Calculated properties

When a Ga atom (bonded to 5 O; 3.94 Å from the defect) at an O vacancy (charge 0; the missing O was bonded to 1 In, 1 Ga and 2 Zn; nearest metals Ga at 1.6 Å, Zn at 1.9 Å, Zn at 2.5 Å, In at 2.5 Å and Ga at 3.5 Å) in InGaZnO<sub>4</sub> (amorphous, quench rate = 3 K/ps) is calculated with r2SCAN (remark: not checked against measurements; a learned potential made the glass; with the core hole its sign may differ), the ΔE<sub>B</sub>(Ga 1s, initial state) with respect to the pristine-film Ga average is -0.50 eV and the defect-induced initial-state shift in the Ga 1s binding energy of the same atom is 0.10 eV.